Calculated properties

According to LDA, K2AgCl (Cmcm) has a formation enthalpy of -1.04 eV per atom.
At the r2SCAN level, Fe3NiS6 (R-3) (remark: doubtful) shows a volume of 16.1 Å^3/atom.